First-principles data

amorphous SiO$_2$ with 4.1 OH/nm², reaction O-H* + Ta(NtBu)(NMe2)3 → O-Ta(NtBu)(NMe2)2* + HNMe2 (Ta(NtBu)(NMe2)3 = (tert-butylimido)tris(dimethylamido)tantalum), lateral cell area: 1.45 nm² by r2SCAN+rVV10 (remark: this method missed its lab check on barriers; a lower path may exist; one patch of a glass that a learned potential made; the saddle may be that of another motion; the slab has a lower form) => E$_{TS}$ − E$_{IS}$, with the adsorbed state as initial state (IS) 0.16 eV, transition-state level, with the zero of energy at the separated reactants -1.24 eV